We ran DD-RSH-CAM on indium-site lithium (LiIn) in indium gallium zinc oxide (ZnInGaO₄) [R3m] (remark: this charge state isn't settled) and found that its displacement of the Li atom from the lattice site (charge +1) is 0.93 Å, its distance from the Li atom to its nearest neighbour, O (charge 0) is 1.91 Å and its displacement of the Li atom from the lattice site (charge 0) is 0.85 Å.